| Crystal | Symmetry | Case | Theory | Remark | Result |
|---|---|---|---|---|---|
| Ti2RuAu | P4/mmm | - | rev-vdW-DF2 | - | average DOS within approximately ±0.4 eV of the Fermi level 0.982 states/eV per atom |
| VW$_3$Ir$_4$ | Imm2 | - | r2SCAN meta-GGA | - | average DOS within approximately ±0.4 eV of the Fermi level 0.658 states/eV per atom |
| ScPtGaAl | Cmc21 | Cd substituting for Al, 1 in 8 | DFT (PBEsol) | - | average DOS within approximately ±0.4 eV of the Fermi level 0.434 states/eV per atom |
| Ni$_2$MnFe | C2 | - | HSEsol | - | average DOS within approximately ±0.4 eV of the Fermi level 0.308 states/eV per atom; spin polarization P close to the Fermi level -26.42 %; max. atomic spin moment m$_s$ 3.734 μB |
| Ba15LaBi4Se8 | Pm | - | WC | - | average DOS within approximately ±0.4 eV of the Fermi level 0.670 states/eV per atom |
| YbCu$_4$Cd | F$\bar{4}$3m | neutral hydrogen interstitial ($\mathrm{H_{i}}$), supercell of 24 atoms | HSE12 | doubtful | average DOS within approximately ±0.4 eV of the Fermi level 0.343 states/eV per atom |
| MgY$_2$Sc | P4mm | neutral yttrium monovacancy ($\mathrm{V_{Y}}$) (next to 4 Sc and 8 Y), supercell of 32 atoms | HSE06 hybrid DFT | - | average DOS within approximately ±0.4 eV of the Fermi level 1.079 states/eV per atom |
| IrIn$_3$ | P4$_2$/mnm | - | r2SCAN+SOC | - | average DOS within approximately ±0.4 eV of the Fermi level 0.302 states/eV per atom |